Calculated properties

Calculations on Ti4Ga5Sn (P4/m) with DFT-PBEsol yield a D(E) averaged from about 0.2 eV below to about 0.2 eV above E$_{F}$ of 0.473 states/eV per atom, a modulus of rigidity (Hill average) of 72.63 GPa, a Young's modulus (Voigt–Reuss–Hill average) of 180.2 GPa, an elastic constant C$_{11}$ of 200.0 GPa, an elastic constant C$_{12}$ of 60.27 GPa and an elastic constant C$_{13}$ of 83.06 GPa. Calculations on Ni substituting for Co in MnCo2Al (Fm-3m) (6.25% Ni) with DFT (LDA) yield a D(E) averaged from about 0.4 eV below to about 0.4 eV above E$_{F}$ of 0.666 states/eV per atom, a spin polarisation near the Fermi level of 63.02 %, a cell spin magnetic moment of 33.04 μB and a highest spin moment of any atom of 2.599 μB. With DFT-PBEsol, we obtain for Al$_{3}$Ga$_{2}$N$_{3}$As$_{2}$ (C2, No. 5) an average volume per atom of 15 Å3/atom. With AM05, we obtain for a (010)-oriented surface of ZrTi$_{2}$Nb$_{6}$ (C2/m, No. 12) (4.6 Å film) (remark: doubtful) a D(E) averaged from about 0.2 eV below to about 0.2 eV above E$_{F}$ of 1.410 states/eV per atom.